{"compound": "Ba2O(SO4)", "space_group": "C2/m", "method": "diffusion Monte Carlo on cohesion (with LDA's fixed nodes)", "DMC atomization energy per atom [eV/atom]": 5.03}
{"compound": "Na2SiO3", "space_group": "Cmc2_1", "method": "diffusion Monte Carlo on cohesion (with LDA's fixed nodes)", "DMC atomization energy per atom [eV/atom]": 5.15}
{"compound": "rock-salt BaS", "space_group": "Fm-3m", "method": "diffusion Monte Carlo on cohesion (with LDA's fixed nodes)", "DMC atomization energy per atom [eV/atom]": 4.82, "measured": "cohesive energy 226 kcal/mol (298 K)"}
{"compound": "MgSb2Te4", "space_group": "R-3m", "method": "diffusion Monte Carlo on cohesion (with LDA's fixed nodes)", "DMC atomization energy per atom [eV/atom]": 2.78}
{"compound": "yttrium fluoride YF3", "space_group": "Pm-3m", "method": "diffusion Monte Carlo on cohesion (with LDA's fixed nodes)", "DMC atomization energy per atom [eV/atom]": 6.20, "measured": "YF3 (Pnma): cohesive energy 6.14 eV per atom (heats of formation)"}
{"compound": "rubidium strontium chloride RbSrCl3", "space_group": "R-3", "method": "diffusion Monte Carlo on cohesion (with LDA's fixed nodes)", "DMC atomization energy per atom [eV/atom]": 3.89}
{"compound": "SrCa(CO3)2", "space_group": "Pmc2_1", "method": "diffusion Monte Carlo on cohesion (with LDA's fixed nodes)", "DMC atomization energy per atom [eV/atom]": 5.99}
{"compound": "CsTe2S4", "space_group": "P1", "method": "diffusion Monte Carlo on cohesion (with LDA's fixed nodes)", "DMC atomization energy per atom [eV/atom]": 2.707}
{"compound": "rock-salt LiH", "method": "diffusion Monte Carlo on cohesion (with LDA's fixed nodes)", "DMC atomization energy per atom [eV/atom]": 2.46, "measured": "cohesive energy 467.56 kJ/mol (standard enthalpy of atomisation at 298 K)"}
{"compound": "As2TeSe2", "space_group": "P2_1/c", "method": "diffusion Monte Carlo on cohesion (with LDA's fixed nodes)", "DMC atomization energy per atom [eV/atom]": 2.724}
{"compound": "potassium lithium selenide KLiSe", "space_group": "P4/nmm", "method": "diffusion Monte Carlo on cohesion (with LDA's fixed nodes)", "DMC atomization energy per atom [eV/atom]": 3.15}
{"compound": "anti-Ruddlesden-Popper Ca4Sb2O", "space_group": "I4/mmm", "method": "diffusion Monte Carlo on cohesion (with LDA's fixed nodes)", "DMC atomization energy per atom [eV/atom]": 4.00}
{"compound": "C6H12PN3", "space_group": "R3m", "method": "diffusion Monte Carlo on cohesion (with LDA's fixed nodes)", "DMC atomization energy per atom [eV/atom]": 4.24}
{"compound": "Ba2SrSeO6", "space_group": "Fm-3m", "method": "diffusion Monte Carlo on cohesion (with LDA's fixed nodes)", "DMC atomization energy per atom [eV/atom]": 4.66}
{"compound": "SbI3Br2Cl6", "space_group": "P-1", "method": "diffusion Monte Carlo on cohesion (with LDA's fixed nodes)", "DMC atomization energy per atom [eV/atom]": 1.94}
{"compound": "C4N4S3", "space_group": "P21/m", "method": "diffusion Monte Carlo on cohesion (with LDA's fixed nodes)", "DMC atomization energy per atom [eV/atom]": 4.90}